DFT results

HSE06 run on Ru2CuAl3 [No. 65] finished: V/N = 13.1 A^3/atom
HSE06 run on double perovskite Ba2CdTeO6 finished: V/N = 14.6 A^3/atom
GGA-PBEsol run on Ge5S3Te2 [No. 12] finished: V/N = 21.7 A^3/atom
MACE-MPA-0 (machine-learned potential) run on InGa2BN4 [No. 160] finished: V/N = 11.1 A^3/atom